Calculated properties

Crystal, System, Theory, Remark, Isotropic ²⁷Al hyperfine coupling a [MHz], Axial ²⁷Al hyperfine coupling b (A∥ = a + 2b) [MHz]
sapphire (Al2O3), "complex of substitutional Ge on the Al site and a vacant Al site (GeAl–VAl), charge -1, spin 1/2, about C1 symmetry, nucleus: Al with 6 O at 1.84 to 1.99 Å, 1.99 Å from the atom with the most spin", r2SCAN on HSE06 geometries, the isotropic part lacks core polarization, -12.4, 0.70